Calculated properties

| compound | space group | case | theory | remark | result |
|---|---|---|---|---|---|
| hexagonal IrRhTa (10-10) | P63/mmc | 3.8 Å slab | vdW-DF2 | - | density of states within about 0.2 eV of the Fermi level 0.809 states/eV per atom |
| monoclinic Au6CrPd2 (010) | C2/m | 6.0 Å slab | WC | not the ground state | density of states within about 0.2 eV of the Fermi level 0.467 states/eV per atom; largest spin moment on one atom 4.222 μB |
| CaPd3Au2 | R-3m | (0001) surface, 21.0 Å film | SCAN+rVV10 | - | density of states within about 0.2 eV of the Fermi level 0.493 states/eV per atom |
| rhombohedral CMoTi (11-20) | R3m | 6.0 Å slab | r2SCAN meta-GGA | - | density of states within about 0.2 eV of the Fermi level 0.819 states/eV per atom |
| cubic AlAu2Ti (110) | Fm-3m | 4.5 Å slab | DFT (PBEsol) | - | density of states within about 0.2 eV of the Fermi level 0.989 states/eV per atom |
| orthorhombic As2HfNi (001) | Pnma | 6.5 Å slab | TASK | - | density of states within about 0.2 eV of the Fermi level 0.545 states/eV per atom |
| Zr2AlSi2 | C2/c | - | optB88-vdW | - | density of states within about 0.2 eV of the Fermi level 0.456 states/eV per atom |
| Pd8SbSe2 | C2/m | (100) surface, 7.0 Å film | HSE06 hybrid DFT | - | density of states within about 0.2 eV of the Fermi level 0.263 states/eV per atom |